{"formula": "CoRh", "sg": "P-3m1", "case": "(10-10) facet, 4.5 Å film", "xc": "SOGGA", "net moment [μB per atom]": 0.96}